Within r2SCAN, Cd3SeTe2 (#8) is found to have a mean interatomic distance between selenium and its 4 nearest neighbouring atoms of 2.697 Å.
In3GaSe3S3 (#1) was studied in PBE, where its mean interatomic distance between selenium and its 4 nearest neighbouring atoms equals 2.747 Å.
Ag2In2Se3S (C2) was studied in PBE, where its mean interatomic distance between selenium and its 4 nearest neighbouring atoms equals 2.662 Å and its mean interatomic distance between sulfur and its 4 nearest neighbouring atoms equals 2.539 Å.
Mg3TeSe2 (#36) was studied in PBEsol, where its mean interatomic distance between selenium and its 4 nearest neighbouring atoms equals 2.576 Å.
Within PBEsol, ordered ZnSe0.25S0.75 (#8) is found to have a mean interatomic distance between selenium and its 4 nearest neighbouring atoms of 2.412 Å and a mean interatomic distance between sulfur and its 4 nearest neighbouring atoms of 2.332 Å.
Within LDA, ordered BeTe0.5Se0.5 (#8) is found to have a mean interatomic distance between selenium and its 4 nearest neighbouring atoms of 2.231 Å and a mean interatomic distance between tellurium and its 4 nearest neighbouring atoms of 2.394 Å.
Mg2Ge2C2SeS (#42) was studied in r2SCAN, where its mean interatomic distance between selenium and its 4 nearest neighbouring atoms equals 2.515 Å.
Cd4Se2STe (#6) was studied in PBEsol, where its mean interatomic distance between selenium and its 4 nearest neighbouring atoms equals 2.636 Å and its mean interatomic distance between sulfur and its 4 nearest neighbouring atoms equals 2.547 Å.
Cd2Zn6S6TeSe (Pm) was studied in PBEsol, where its mean interatomic distance between selenium and its 4 nearest neighbouring atoms equals 2.432 Å and its mean interatomic distance between tellurium and its 4 nearest neighbouring atoms equals 2.559 Å.
Within LDA, Ge2Sb2Se2S3 (#8) is found to have a mean interatomic distance between selenium and its 4 nearest neighbouring atoms of 2.749 Å and a mean interatomic distance between sulfur and its 4 nearest neighbouring atoms of 2.680 Å.
Within r2SCAN, Cd3ZnTeSe3 (#38) is found to have a mean interatomic distance between selenium and its 4 nearest neighbouring atoms of 2.630 Å.
CdHg3SeSTe2 (#8) was studied in PBE, where its mean interatomic distance between selenium and its 4 nearest neighbouring atoms equals 2.737 Å and its mean interatomic distance between sulfur and its 4 nearest neighbouring atoms equals 2.645 Å.